Compound & System & Functional & Remark & Result \\
\hline
one palladium atom incorporated on the silicon sublattice of CoSi at 3.0 Å below the Co/Si-terminated (100) face & - & rev-vdW-DF2 & this method missed its lab check on pure metals & segregation energy (from the like site 4.4 Å deep, negative if this site is favored) -0.04 eV \\
InGaZnO4 (R3m) with B on 25% of the Zn sites (3.1×10²¹ cm⁻³) & crystal with Ga and Zn in separate layers, periodic array of neutral dopants, at the undoped r2SCAN lattice, site symmetry m, no spin-orbit coupling & DFT-r2SCAN & not checked against measurements & calculated band gap of the undoped host 1.748 eV \\